Computed values

COOH adsorbed on Rh(211) already carrying 5.6 CO adsorbates per square nanometre, slab area 1.07 × 10⁻¹⁴ cm² per cell
functional: rev-vdW-DF2
shortest O-Rh distance (adsorbate O, surface Rh): 2.13 Å
shortest C-Rh distance (adsorbate C, surface Rh): 1.99 Å
d$_{max}$(O-C) within the adsorbate: 1.32 Å
O–H bond distance in the adsorbate: 0.98 Å